Calculated properties

rev-vdW-DF2 predicts that monoclinic K<sub>2</sub>PdZn<sub>2</sub>Cl<sub>8</sub> [C2/m] (remark: doubtful: it includes the strain energy of another functional's geometry) has a ΔH<sub>f</sub> of -1.36 eV atom⁻¹.